Computed values

Within TM, NaPtO6I [No. 149] is found to have a hole mass (harmonic mean over directions) of 2.988 m_e.
ScSeCl [No. 59] was studied in MS1, where its hole mass (harmonic mean over directions) equals 0.589 m_e and its median energy of the optical transitions equals 5.468 eV.
LiNbO3-type LiTaO3 (-1% axial strain in the [1-100] direction) was studied in DFT (r2SCAN), where its hole mass (harmonic mean over directions) equals 2.432 m_e, its energy relative to the unstrained cell equals 0.807 meV/atom and its uniaxial stress, positive in tension equals -2.205 GPa.
Within MS0, Mg5HgS4Te2 [P3m1] is found to have a hole mass (harmonic mean over directions) of 0.521 m_e.
Within mBJ, LiSr2AuO4 [No. 123] (-1% (001) biaxial strain) is found to have a hole mass (harmonic mean over directions) of 1.500 m_e.
Within LAK, ordered In0.8Al0.2As0.4Sb0.6 [No. 44] is found to have a hole mass (harmonic mean over directions) of 0.093 m_e.
Within DFT (r2SCAN), KGaSe2 [No. 122] (using the KInSe2 cell parameters) is found to have a hole mass (harmonic mean over directions) of 0.705 m_e.
Within DFT (r2SCAN), Sr2ZrTiO6 [Fm-3m] (remark: doubtful) is found to have a hole mass (harmonic mean over directions) of 1.237 m_e.
3R-YCuO2 ((0001) in-plane biaxial strain of +3%, no out-of-plane cell relaxation) was studied in OFR2 (remark: doubtful), where its hole mass (harmonic mean over directions) equals 1.739 m_e.
Within DFT (LDA), Na2FeC5N6H4O3 [Pnnm] (-3% biaxial strain in the (001) plane) (remark: doubtful) is found to have a hole mass (harmonic mean over directions) of 5.168 m_e.
Within DFT (PBEsol), ordered MgMnS1.5Se0.5 [No. 8] (remark: doubtful) is found to have a hole mass (harmonic mean over directions) of 1.199 m_e.
Within DFT (r2SCAN), Cd3MnS3Se [No. 38] is found to have a hole mass (harmonic mean over directions) of 0.378 m_e, a largest spin moment on one atom of 4.430 μB and a median energy of the optical transitions of 5.883 eV.